DFT results

formula, space group, method, result, measured
yttrium molybdenum nitride YMo2N5, C2/c, r2SCAN+rVV10, D_calc 6.79 g/cm³; energy above the lowest-energy combination of other phases -90 meV/atom; atomization energy per atom 6.04 eV atom⁻¹, -
barium manganese zinc germanide Ba2Mn3ZnGe4, P4/nmm, r²SCAN, D_calc 6.04 g/cm³; energy above the lowest-energy combination of other phases 3 meV/atom; atomization energy per atom 3.55 eV atom⁻¹; total DOS at the Fermi energy 0.14 per eV per atom, -
copper iron fluoride Cu2FeF6, P2_1/c, r2SCAN+U, D_calc 4.72 g/cm³; energy above the lowest-energy combination of other phases 25 meV/atom, -
barium yttrium germanide BaYGe2, Cmcm, r²SCAN, D_calc 5.46 g/cm³; energy above the lowest-energy combination of other phases 52 meV/atom; atomization energy per atom 4.27 eV atom⁻¹; total DOS at the Fermi energy 0.42 per eV per atom, -
cerium cobalt indium chloride CeCoInCl6, Pc, r2SCAN+U, D_calc 3.41 g/cm³; energy above the lowest-energy combination of other phases 146 meV/atom, -
Zr-Fe-Al compound ZrFeAl4, Cmcm, r²SCAN, D_calc 4.36 g/cm³; energy above the lowest-energy combination of other phases 166 meV/atom; atomization energy per atom 4.41 eV atom⁻¹; total DOS at the Fermi energy 0.39 per eV per atom, -
strontium indium aluminum oxide SrInAlO4, P2_1/m, r²SCAN, D_calc 4.73 g/cm³; energy above the lowest-energy combination of other phases 71 meV/atom; atomization energy per atom 5.45 eV atom⁻¹, -
O4 Si3, P2, r²SCAN, D_calc 2.52 g/cm³; energy above the lowest-energy combination of other phases 37 meV/atom; atomization energy per atom 6.18 eV atom⁻¹, -
titanium vanadium nitride Ti3VN4, R-3m, r²SCAN, D_calc 5.55 g/cm³; energy above the lowest-energy combination of other phases 20 meV/atom; atomization energy per atom 6.51 eV atom⁻¹; total DOS at the Fermi energy 0.38 per eV per atom, -
lithium tin arsenide LiSn2As2, R3m, rev-vdW-DF2, D_calc 5.09 g/cm³; energy above the lowest-energy combination of other phases 37 meV/atom; total DOS at the Fermi energy 0.34 per eV per atom, -
lanthanum aluminum oxide La2AlO4, I4/mmm, r²SCAN, D_calc 6.85 g/cm³; energy above the lowest-energy combination of other phases 105 meV/atom; atomization energy per atom 6.65 eV atom⁻¹; total DOS at the Fermi energy 0.27 per eV per atom, -
scandium tungsten phosphide ScWP2, P1, r2SCAN+rVV10, D_calc 7.22 g/cm³; energy above the lowest-energy combination of other phases 83 meV/atom; atomization energy per atom 5.92 eV atom⁻¹; total DOS at the Fermi energy 0.29 per eV per atom, -
Mn6Ga6AlSi5, P4mm, r²SCAN, D_calc 6.82 g/cm³; energy above the lowest-energy combination of other phases 134 meV/atom; atomization energy per atom 3.63 eV atom⁻¹; total DOS at the Fermi energy 0.09 per eV per atom, -
yttrium boride Y4B, Pmmn, r²SCAN, D_calc 4.44 g/cm³; energy above the lowest-energy combination of other phases 25 meV/atom; atomization energy per atom 4.70 eV atom⁻¹; total DOS at the Fermi energy 0.72 per eV per atom, -
SnGeO, C2/m, r2SCAN+rVV10, D_calc 6.07 g/cm³; energy above the lowest-energy combination of other phases 80 meV/atom; atomization energy per atom 4.36 eV atom⁻¹; total DOS at the Fermi energy 0.04 per eV per atom, -
Ge1 O5 Ru2, Pmn2_1, r²SCAN, D_calc 7.19 g/cm³; energy above the lowest-energy combination of other phases 58 meV/atom; atomization energy per atom 5.13 eV atom⁻¹; total DOS at the Fermi energy 0.38 per eV per atom, -
zirconium titanium oxide ZrTiO3, P-1, r2SCAN+U, D_calc 5.08 g/cm³; energy above the lowest-energy combination of other phases 104 meV/atom, -
F1 O1 V1, P-1, r2SCAN+U, D_calc 4.40 g/cm³, "F1 O1 V1 (rutile, P42/mnm): density = 4.41 g/cm³ (X-ray density, X-ray cell)"
GaSnTaO6, P6322, r2SCAN+rVV10, D_calc 7.81 g/cm³; energy above the lowest-energy combination of other phases 197 meV/atom; atomization energy per atom 5.83 eV atom⁻¹, -
Br1 N1 Si1, Pbca, rev-vdW-DF2, D_calc 3.54 g/cm³; energy above the lowest-energy combination of other phases 8 meV/atom, -
zinc gallium hafnium sulfide ZnGa2HfS6, C2/m, r²SCAN, D_calc 4.29 g/cm³; energy above the lowest-energy combination of other phases 24 meV/atom; atomization energy per atom 4.27 eV atom⁻¹, -
Cu-Zn-Sn compound Cu6ZnSn, Pmm2, r²SCAN, D_calc 9.06 g/cm³; energy above the lowest-energy combination of other phases 34 meV/atom; atomization energy per atom 3.52 eV atom⁻¹; total DOS at the Fermi energy 0.31 per eV per atom, -
nickel tungsten oxide NiWO4, P2/c, r2SCAN+U, D_calc 7.91 g/cm³; energy above the lowest-energy combination of other phases -62 meV/atom, -
Ti2Fe3Si, P63/mmc, PBEsol, D_calc 6.56 g/cm³; energy above the lowest-energy combination of other phases 65 meV/atom; total DOS at the Fermi energy 0.67 per eV per atom, -